{"formula": "Ag2Al", "sg": "P-62m", "case": "neutral Ag-on-Al antisite (site 2 of 2), 27-atom cell, Al-rich", "xc": "r²SCAN+SOC", "remark": "doubtful: it includes the strain energy of another functional's geometry", "E_form [eV]": -0.09}